Formula, Symmetry, System, Method, Remark, Result, lab value
two-atom system of uncharged Ar and Pt in free space, -, lowest unrestricted SCF solution located, scalar-relativistic PBE0, unlike r2SCAN's, excess of α over β electrons at an interatomic distance of 2.4 Å 0.00, -
δ-Ga3Ni5, -, with b the longer of the a and b axes, TASK, not checked against measurements, Sharvin conductance per unit area through the (001) plane 0.592 ×10¹⁵ S/m²; Sharvin conductance per unit area through the (100) plane 0.649 ×10¹⁵ S/m²; Sharvin conductance per unit area through the (010) plane 0.494 ×10¹⁵ S/m²; Sharvin conductance per unit area through the (110) plane 0.577 ×10¹⁵ S/m²; Sharvin conductance per unit area through the (101) plane 0.597 ×10¹⁵ S/m²; Sharvin conductance per unit area through the (011) plane 0.584 ×10¹⁵ S/m², -
amorphous Ga-Zn mixed oxide with a molar Ga-to-Zn ratio of 1:5, -, "Zn atom (neighbours O at 1.97, 1.98, 2.01 and 2.04 Å; H at 1.82 Å; nearest metal Zn at 2.82 Å; 1.82 Å from the defect) at interstitial H (charge 0; as H on metal; nearest metals Zn at 1.8 Å, Zn at 1.8 Å, Zn at 2.7 Å, Zn at 2.9 Å and Zn at 2.9 Å)", r2SCAN, a learned potential made the glass; the isotropic part lacks core polarization; this form is never the stable one in HSE06, isotropic part of the ⁶⁷Zn hyperfine interaction -45.5 MHz; smallest-magnitude ⁶⁷Zn A-tensor principal component -31.4 MHz; ⁶⁷Zn hyperfine tensor eigenvalue of second-largest magnitude -43.3 MHz; zinc-67 principal hyperfine parameter A of largest magnitude -61.8 MHz, -
gaseous CH2BrI, -, name: bromoiodomethane, ωB97X-D3(BJ), -, C–H distance (center to ligand) 1.084 Å; C–Br interatomic distance 1.917 Å; C–I interatomic distance 2.112 Å; Br–C–H angle 108 deg; Br–C–I angle 113 deg; ∠H–C–H 111 deg, -
a 6-atom Mg cluster on monolayer WSe2, -, -, r2SCAN+rVV10, "this method missed its lab check; reactions weren't searched for, so a lower one may exist", energy of the surface-bond-breaking configuration relative to the lowest-energy intact configuration -0.99 eV, -
m-HfO2(010) with TiN(001) top and bottom electrodes and 3.7 additional O atoms per nm², -, added O atom (bonded to 6 Ti at 2.17 to 2.22 Å; 4.2 Å into the electrode from the electrode's outer plane) at O on N's site (4.2 Å into the electrode from the electrode's outer plane) in a stack, LAK ΔSCF on r2SCAN geometries, atoms' shifts narrowly missed their lab check; one small model of the interface; the shift's zero is unsure by a few tenths of an eV; includes this model's interface dipole, O 1s XPS chemical shift relative to the average binding energy 3–5.5 Å from the metal electrode in defect-free monoclinic HfO2(010) 0.49 eV, -
a Si dangling bond (backed by two Si and one O) near the interface of SiO2 on Si(001) under 1.5% biaxial tension, -, 0.8 Å into the Si from interface 2, HISS, one site in one model; one charge is only metastable; the same calculation in HSE06 failed its lab check, (0/-1) charge transition level above the Si VBM 1.64 eV, -
"PhSH adsorbed on dried amorphous SiO2, with strained, exposed Si and 1.4 free OH per nm²", -, "molecular adsorbate, areal density 0.69 nm⁻²", r2SCAN+rVV10, "one small patch, and a learned potential made the glass; the surface is metastable, as it has a lower form", minimum S-Si distance between adsorbate S and surface Si 2.35 Å; largest Δd(S-C) on adsorption 0.024 Å, -
polar orthorhombic (Pca21) ZrO2 with Tm on 18.8% of the cation sites and compensating vacancies on 4.69% of the O sites, -, "stress-free, one quasi-random Zr26Tm6O61 cell, single domain, axis 1 the long one and 3 along the polarization as counted from fluorite", LDA, not checked against measurements; the polar phase is strongly distorted, piezoelectric charge constant d31 4.8 pm/V; piezoelectric charge constant d32 -2.3 pm/V; piezoelectric charge constant d15 5.3 pm/V; piezoelectric charge constant d24 9.2 pm/V, -
otherwise adsorbate-free Si(001)-2×1 at +3.0% in-plane strain, -, "reaction GeH3* → GeH2* + H* (decomposition of an adsorbed fragment; the group's H moves to a surface Si atom that is two bonds from its site, and its Ge atom bonds to a surface Si atom that is bonded to its site) at the two atoms of one dimer (Si-GeH3 and Si-H), in-plane supercell area 2.51 nm²", transition-state theory on RPBE//r2SCAN+rVV10, r2SCAN+rVV10 missed its lab check on barriers; a bare dimer is flat rather than buckled in some state; on this stretched face a flat dimer may be lower; the path was followed in a higher electronic state, log10 of k in 1/s for the activated step at a temperature of 400 °C 7.2; log10 of k in 1/s for the activated step at a temperature of 600 °C 8.3; log10 of k in 1/s for the activated step at a temperature of 800 °C 9.1; log10 of k in 1/s for the activated step at a temperature of 1000 °C 9.6, -
rutile TiO2 with 1 Mg for Ti and 1 O vacancy in 8 formula units, -, "lowest arrangement found, (110) film clamped to the lattice of MoO2, space group P1, the ideal rutile cell's axes a ≤ b, single domain at 0 K and fixed strain", PBEsol, "the same calculation in r2SCAN+rVV10 missed its lab check; for one orientation of the dopants; the cell is polar, so this may be a frozen ferroelectric's response; undoped rutile TiO2 comes out much too soft", "cross-plane relative permittivity ε_r from the D–E chord between ±1 MV/cm 39.6; out-of-plane polarization change ΔP_⊥ under a field of 1 MV/cm applied in the stiffer sense 3.40 μC/cm2; ESD (1 MV/cm, field normal to film, stiffer sense) 1.70 J/cm³", -
gaseous MoF2Cl, -, name: chlorodifluoromolybdenum, r2SCAN-D4//ωB97X-D3(BJ), not checked against measurements, vertical ionization potential 9.36 eV; adiabatic ionisation potential (AIP) 9.04 eV; vertical EA 1.07 eV; EA (adiabatic) 1.61 eV; vertical photodetachment energy of the anion 2.55 eV, -
β-Ga2O3, C2/m, "C on O's site, on the O site with 3 Ga neighbours at a mean 1.87 Å, net spin 1 μB at charge +1 and 0 μB at charge 0", DD-r2SCAN, one charge is never the lowest (negative U), ΔQ (+1/0) 2.51 amu^½ Å; largest atomic displacement between the +1 and 0 charge states 0.20 Å, -
one Re atom on free-standing graphene with a divacancy whose 4 rim atoms each carry one H, -, at the transition state for passing through, r2SCAN+rVV10, "the highest hop lies on one face, not in the crossing", absolute out-of-plane displacement from the sheet mid-plane 1.71 Å; net Bader charge of Re 0.58 e; Hirshfeld magnetic moment of Re 4.07 Bohr magnetons; net spin moment 5 Bohr magnetons; shortest Re–C interatomic distance 2.08 Å; sheet deformation energy 1.00 eV, -
oxidative attack of aqueous HO2⁻ on the Si–Ge bond of the SiH2F–GeH3 cluster model of SiGe, -, "3 additional explicit water molecules, 1 M etchant, stepwise oxidation", PBE0-D3(BJ)/SMD//B3LYP-D4, "this method missed its lab check; no saddle was found, so a constrained structure stands in for it; in ωB97M-V/SMD it lies below a neighboring minimum, so is no barrier from that side", Gibbs free energy of the first transition state (Si-O bond formation) relative to the separated reactants at 25 °C 17.4 kJ mol⁻¹, -
reaction IrCp(CO)2(g) + 1/2 CH3CH(CH3)OH(g) → Ir(s) + CpH(g) + 1/2 CH3C(CH2)OH(g) + 2 CO(g), -, -, r2SCAN+rVV10//rev-vdW-DF2, "this method missed its lab check, putting depositions too far uphill", "reaction energy from total electronic energies 1.96 eV; ΔG_rxn (200 °C, each gas at 1 bar) 0.40 eV; ΔG_rxn (300 °C, each gas at 1 bar) 0.11 eV; ΔG_rxn (400 °C, each gas at 1 bar) -0.18 eV", -
non-crystalline Ta2O5 with 4.7 surface OH groups per square nanometer, -, "reaction MoCl5 → MoCl4* + Cl* at a full inhibitor layer of acetic acid (bound by AcOH + OH* → C2H3O2* + H2O; 3.9 per nm²), less one molecule per cell,, in-plane cell area 1.27 nm²", r2SCAN+rVV10, not checked against measurements; one patch of a glass that a learned potential made; the slab has a lower form, E_TS − E(separated reactants) -0.77 eV; activation barrier relative to the adsorbed state 0.95 eV, -
gaseous Hf(MeCp)(NMe2), -, name: (dimethylamido)(methylcyclopentadienyl)hafnium, ωB97M-V//ωB97X-D3(BJ), not checked against measurements; spin-contaminated, vertical photodetachment energy of the anion 0.29 eV, -
TaSi2, P6222, "free-standing 0.44 nm thick (0001) film, 2 atomic layers", PBEsol on rescaled r2SCAN geometries, not checked against measurements, "energy ΔE above the bulk crystalline phase (T = 0 K) 0.985 eV/atom; energy relative to bulk, normalised to the nominal surface area (T = 0 K) 2.40 J m⁻²", -
Zr-In compound ZrIn2, I4_1/amd, r2SCAN-relaxed structure, r2SCAN + SOC, -, Sharvin conductance per unit area through the (001) plane 0.256 ×10¹⁵ S/m²; Sharvin conductance per unit area through the (100) plane 0.322 ×10¹⁵ S/m²; Sharvin conductance per unit area through the (110) plane 0.324 ×10¹⁵ S/m²; Sharvin conductance per unit area through the (101) plane 0.320 ×10¹⁵ S/m²; Sharvin conductance per unit area through the (111) plane 0.323 ×10¹⁵ S/m², -
amorphous Ga-Zn oxide (Ga:Zn = 2:1), -, "Zn atom (bonded to 5 O; 2.41 Å from the defect) at interstitial H (charge -1; as a hydroxyl; nearest metals Zn at 2.4 Å, Zn at 2.5 Å, Zn at 2.6 Å, Zn at 2.8 Å and Ga at 2.8 Å)", HSE06 on r2SCAN geometries, "such values missed their lab check; a learned potential made the glass; metals trap two of the electrons, and in HSE06 such forms are almost never as stable as charge +1; includes a lasting rearrangement of the glass", ⁶⁷Zn quadrupole coupling constant (C_Q) 18.9 MHz, -
inverse perovskite PbBa3O, -, r2SCAN-relaxed structure, LAK + Boltzmann transport with a constant relaxation time, "the same calculation in r2SCAN missed its lab check on Hall coefficients for a constant mean free path; without dispersion, so weakly bound layers or chains may lie too far apart; its Fermi surface is small, so slight doping could change this greatly; it has a gap, or nearly one, in some functional, so may be no metal; the mean Hall coefficient's sign depends on the scattering that is assumed; may not be converged", weak-field ordinary Hall coefficient at 295 K -84.1 ×10⁻¹⁰ m³/C, -
NbN, P-6m2, -, PBEsol on r2SCAN geometries, -, formation energy -1.33 eV/atom, NbN (phase not stated): formation enthalpy = -246.86 kJ/mol (298 K)
TiSi2, Fddd, "interstitial Si, Si-Si dumbbell on Si's site, lowest such form found, with a the shortest axis and c the longest", PBEsol + dilute-defect thermodynamics, not checked against measurements, "apparent defect formation energy at 300 °C, stoichiometric composition 2.48 eV; apparent activation energy of defect formation at 300 °C for a 0.2 at.% Si excess 1.53 eV; apparent activation energy of defect formation at 300 °C for a 0.2 at.% Ti excess 3.32 eV", -
gas-phase reaction between MoO2I2 and SiH4 yielding the addition product MoH(O)(SiH3O)I2, -, -, transition-state theory with Eckart tunneling on PW6B95-D3(BJ)//ωB97X-D3(BJ), not checked against measurements; may be far slower at low pressure, log₁₀ of the second-order rate constant (cm³ molecule⁻¹ s⁻¹) in the infinite-pressure limit at 100 °C -24.3; log₁₀ of the second-order rate constant (cm³ molecule⁻¹ s⁻¹) in the infinite-pressure limit at 200 °C -22.0; log₁₀ of the second-order rate constant (cm³ molecule⁻¹ s⁻¹) in the infinite-pressure limit at 300 °C -20.5; log₁₀ of the second-order rate constant (cm³ molecule⁻¹ s⁻¹) in the infinite-pressure limit at 400 °C -19.4, -
silicon (space group Fd-3m) substitutionally doped with nitrogen to 9.2×10²⁰ atoms/cm³ (1.85 atomic percent), -, "ordered neutral dopants, r2SCAN lattice parameters of the pristine host, site symmetry 3m", r2SCAN, "another form is close in energy, and other methods may prefer it", average relative lattice constant change expected on relaxing the supercell -0.516 %; linear lattice dilation per unit dopant density -5.62 Å³, -
aqueous-phase association [NbF4(OH)(H2O)] + HF ⇌ [NbF5(H2O)2], -, -, LC-ωPBE-D3(BJ)/SMD//B3LYP-D4 with no outer waters, "not checked against measurements, and ωB97M-V/SMD's mean absolute error on binding constants is 8.1 log units", logarithmic equilibrium constant log K at 25 °C 0.9, -
gaseous TiF2(NMe2), -, name: (dimethylamido)difluorotitanium, ωB97X-D3(BJ), -, Ti–F distance (center to ligand) 1.798 Å; Ti–N interatomic distance 1.873 Å; ∠F–Ti–F 126 deg; F–Ti–N angle 117 deg, -
SiGe (space group F-43m) doped with 8.7×10²⁰ cm⁻³ P occupying 3.7% of the Si sublattice, -, "ordered alloy, neutral dopants in a periodic supercell, undoped r2SCAN lattice parameters, without SOC", HSE06 on r2SCAN geometries, not checked against measurements, "band velocity at E_F normalised to the undoped value after correction for band folding by the dopant array 0.97; retained spectral weight (unfolded band, Fermi surface) 95 %; P contribution to the band at the Fermi level 6.0 %; Fermi-surface band character from the original atom on the dopant site, before substitution 1.7 %", -
HfHNCl* → HfNCl* + H* on Hf/N-terminated HfN(100), -, -, harmonic transition-state theory on r2SCAN+rVV10//rev-vdW-DF2, the same calculation in rev-vdW-DF2 missed its lab check on barriers; the program warned about an electronic state, "log10 of the forward rate coefficient in s⁻¹ at 200 °C 2.4; log10 of the forward rate coefficient in s⁻¹ at 300 °C 4.4; log10 of the forward rate coefficient in s⁻¹ at 400 °C 5.8; log₁₀(k_−1/s⁻¹), reverse step, per site with θ = 1 for each reacting adsorbate, T = 300 °C 8.5", -
first transition state in the aqueous cleavage of the Si-H bond of Si(GeH3)2(SiH3)-H (a cluster model of SiGe) by F⁻, -, "3 further explicit waters, etchant at 1 mol/L, associative path; at this point: Si-F forms", ωB97M-V/SMD//B3LYP-D4, -, Wiberg bond index of the Si–H bond to the leaving group 0.92; IAO net charge q(Si) of the central atom 0.34 e; q_IAO(leaving H) -0.13 e; Wiberg bond order (WBO) of the forming silicon–fluorine bond 0.20, -
gaseous CdMe2, -, -, PBE0-D3(BJ), -, "permanent dipole moment 0.00 D; highest occupied molecular orbital eigenvalue, ε_HOMO -6.87 eV; calculated HOMO/LUMO gap, ΔE_H-L 6.48 eV; vibrational zero-point energy 184.3 kJ mol⁻¹; standard molar entropy at 298 K 306 J/(mol K); ω of the strongest IR band (harmonic) 713 1/cm", -